First-principles data

1. Cs3MnO4 [I-42m, tetragonal]: DFT (PBE) density 4.34 g/cm³, energy relative to competing phases -98 meV/atom, crystal binding energy relative to isolated atoms 3.97 eV atom⁻¹
2. BiCo2Na3O12W2 [P1, triclinic]: r2SCAN+U density 6.86 g/cm³, energy relative to competing phases 87 meV/atom
3. B6La [Pm-3m, cubic]: r2SCAN meta-GGA density 4.72 g/cm³, crystal binding energy relative to isolated atoms 6.50 eV atom⁻¹, DOS at the Fermi level 0.11 per eV per atom; vs experiment: density 4.68 g/cm³ (single crystal, grown in Al flux), cohesive energy 6.249 eV per atom (atomisation enthalpy at 298 K, laser-induced fluorescence)
4. F2K2O2Pb [I4/mmm, tetragonal]: r2SCAN meta-GGA density 4.92 g/cm³, energy relative to competing phases 81 meV/atom, crystal binding energy relative to isolated atoms 3.71 eV atom⁻¹, DOS at the Fermi level 0.09 per eV per atom